## Al6GaZn5Hf4 [Cm], short dopant–dopant distance
r2SCAN results
closest separation of the Ga atom pair: 2.899 angstrom